formula & symmetry & case & method & surface energy per unit area [J/m^2] \\
\hline
Zr3Te4Se2 & C2/m & (001) surface & r2SCAN+D4 & 0.12 \\
Cd₃Te₂S & P31m & (11-20) face & r2SCAN meta-GGA & 0.26 \\